Calculated properties

formula; symmetry; functional; result; experiment
monoclinic La2OTe2; C2/m, no. 12; DFT (r2SCAN); "mass density 5.98 g/cc; decomposition energy (negative if stable) 88 meV atom⁻¹; cohesive energy per atom 5.55 eV atom⁻¹"; -
rhombohedral LaInN2; R-3m, no. 166; DFT (r2SCAN); "mass density 7.60 g/cc; decomposition energy (negative if stable) 103 meV atom⁻¹; cohesive energy per atom 4.69 eV atom⁻¹"; -
Na2Sr3YCuZn4Si5; R3m; r2SCAN+rVV10; "mass density 4.12 g/cc; decomposition energy (negative if stable) 43 meV atom⁻¹; cohesive energy per atom 3.39 eV atom⁻¹; electronic density of states at the Fermi level N(E_F) 0.20 per eV per atom"; -
rhombohedral Pt4Ag3In; R-3m, no. 166; DFT (r2SCAN); "mass density 15.47 g/cc; decomposition energy (negative if stable) 67 meV atom⁻¹; cohesive energy per atom 4.37 eV atom⁻¹; electronic density of states at the Fermi level N(E_F) 0.42 per eV per atom"; -
orthorhombic InGa3N4; Pmn21, no. 31; DFT (r2SCAN); "mass density 6.39 g/cc; decomposition energy (negative if stable) 18 meV atom⁻¹; cohesive energy per atom 4.23 eV atom⁻¹"; -
orthorhombic Mn11Si5; Amm2, no. 38; DFT (r2SCAN); "mass density 6.05 g/cc; cohesive energy per atom 3.95 eV atom⁻¹; electronic density of states at the Fermi level N(E_F) 0.449 per eV per atom"; -
ScMo3; P3m1; DFT (r2SCAN); "mass density 7.87 g/cc; decomposition energy (negative if stable) 98 meV atom⁻¹; cohesive energy per atom 5.13 eV atom⁻¹; electronic density of states at the Fermi level N(E_F) 0.74 per eV per atom"; -
trigonal Nd4O5Se; P-3m1, no. 164; DFT (r2SCAN); "mass density 7.01 g/cc; decomposition energy (negative if stable) 13 meV atom⁻¹"; -
monoclinic VReTe2O12; P21, no. 4; r2SCAN+rVV10; "mass density 5.67 g/cc; decomposition energy (negative if stable) 46 meV atom⁻¹; cohesive energy per atom 4.70 eV atom⁻¹"; -
cubic CeTe3O8; Ia-3, no. 206; DFT (r2SCAN); "mass density 5.33 g/cc; decomposition energy (negative if stable) 27 meV atom⁻¹; cohesive energy per atom 4.49 eV atom⁻¹"; -
orthorhombic GeS; Pmn21, no. 31; r2SCAN+rVV10; "mass density 3.71 g/cc; decomposition energy (negative if stable) 67 meV atom⁻¹; cohesive energy per atom 3.80 eV atom⁻¹"; "GeS (Pnma): cohesive energy 715 kJ/mol, or 3.71 eV per atom (heats of formation); GeS (amorphous): density 3.31 g/cm³"
orthorhombic YIrZn; Cmcm, no. 63; DFT (r2SCAN); "mass density 10.17 g/cc; decomposition energy (negative if stable) 16 meV atom⁻¹; cohesive energy per atom 4.97 eV atom⁻¹; electronic density of states at the Fermi level N(E_F) 0.47 per eV per atom"; -